DFT results

| Compound | Symmetry | System | Functional | Remark | Result |
|---|---|---|---|---|---|
| *CH3 + *O → *CH2 + *OH on Mo(111) | - | - | harmonic transition-state theory on rev-vdW-DF2 | this method missed its lab check on barriers | log10 of the site-normalized forward rate constant in s⁻¹ at unit coverages, 200 °C 2.6; log10 of the site-normalized forward rate constant in s⁻¹ at unit coverages, 300 °C 4.4; log10 of the site-normalized forward rate constant in s⁻¹ at unit coverages, 400 °C 5.6; log10 kb (s⁻¹ per site, unit coverages) at 300 °C 8.7 |
| alpha-quartz SiO2 | P3221 | As on Si's site next to interstitial H, charge 0, C1 symmetry | RPBE at r2SCAN's lattice | - | d(H–O) at the defect 0.978 Å; d(H···O) from the defect H to the closest acceptor it faces 1.737 Å |
| single H2 molecule in an interstitial position in amorphous InGaZnO4 | - | - | r2SCAN | a learned potential made the glass; not checked against measurements | site-to-site standard deviation of the lowest barrier for splitting H2 into one metal-bonded hydrogen and a hydroxyl group in a single hop (sites beside voids, charge 0) 0.12 eV; standard deviation of the lowest single-hop H2 migration barrier over void-adjacent sites in charge state 0 0.50 eV |
| reaction Sc(acac)3(g) + 6 Al(CH3)3(g) → Al3Sc(s) + 3 Al(acac)(CH3)2(g) + 4 CH3CCH(g) + 10 H2(g) | - | acac: acetylacetonate | ωB97M-V with measured sublimation enthalpies and rev-vdW-DF2's formation energy of the solid | this method missed its lab check | ΔH_rxn(298 K) 8.87 eV |
| a-WO3 with 4.1 OH/nm² (W native oxide model) | - | reaction [C4H9S]* + MoO2Cl2 → Cl* + [C4H9S]MoO2Cl at a full inhibitor layer of butanethiol (bound by BuSH + OH* → C4H9S* + H2O; 4.1 per nm²), 1.46 nm² slab cell, gas phase at 10 Pa | transition-state theory on rev-vdW-DF2//r2SCAN+rVV10 | not checked against measurements; from a constrained structure, not a true saddle; one patch of a glass that a learned potential made; the separated products may be too high; with estimated vibrations | log10 of the net turnover frequency in s⁻¹ at 250 °C, neglecting competing reactions -10.5; log10 of the net turnover frequency in s⁻¹ at 400 °C, neglecting competing reactions -8.4; log10 of the net turnover frequency in s⁻¹ at 550 °C, neglecting competing reactions -6.9 |
| diamond cubic silicon | Fd-3m | (Cu_i + Zn_Si) complex, charge +1, spin 1, about C3v symmetry, nucleus: Cu with 1 Zn at 2.34 Å and 6 Si at 2.55 to 2.58 Å, part of the defect, 2.58 Å from the atom with the most spin | PBEsol on HSE06 geometries | transition-metal guests' couplings missed their lab check; the ground state is unsure; probably depends on the cell's size; the orbital term is left out, and may be large | ⁶³Cu anisotropic hyperfine constant b (A∥ = a + 2b) 2.68 MHz |
| silicon carbide | F-43m | Si substituting for C at an intrinsic stacking fault (ISF) on (111), charge state 0, relative to its bulk site | HSE06 on r2SCAN geometries (VASP) | not checked against measurements | site energy E_site in hexagonal (ABA) stacking at a distance of 0.3 Å from the central plane of the fault in the anion-face direction -0.007 eV; site energy at 2.2 Å from the fault center toward the cation face (hexagonal stacking) 0.008 eV; relative energy of the site in a cubic-stacked layer 2.8 Å from the fault centre towards the anion-terminated face -0.018 eV |
| the reaction CH3NC* → CH2NC* + H* on Al/Ir-terminated IrAl(110) | - | - | harmonic transition-state theory on rev-vdW-DF2 | this method missed its lab check on barriers | log10 of the rate constant of the forward reaction in s⁻¹ at 200 °C 0.6; log10 of the rate constant of the forward reaction in s⁻¹ at 300 °C 2.5; log10 of the rate constant of the forward reaction in s⁻¹ at 400 °C 3.9; log10 kb (s⁻¹ per site, unit coverages) at 300 °C 5.7 |